[DFT (r2SCAN)] Al2GeSe (space group I-42d), 4 GPa: calculated band gap = 1.43 eV
[hybrid DFT (HSE06)] HfIn2Pt12Zr (space group I4/mmm), ε_biax = +4.5% in the (110) plane: calculated band gap = 0.00 eV
[hybrid DFT (HSE06)] Cd4SSe2Te (space group P4/mmm), 1.5 GPa: calculated band gap = 0.00 eV
[DFT-PBEsol] CoPd6 (space group C2/m): calculated band gap = 0.00 eV
[DFT-PBEsol] Ti3Co7 (space group C2/m), at 5 GPa: calculated band gap = 0.00 eV
[DFT (LDA)] AsCdNaO4 (space group I-4): calculated band gap = 2.25 eV
[DFT-PBEsol] In6IrO12 (space group R-3), uniaxial [0001] strain of -0.5%: calculated band gap = 0.00 eV
[hybrid DFT (HSE06)] NiRuCu3 (space group Imm2), +1.12% shear strain between [010] and [100]: calculated band gap = 0.00 eV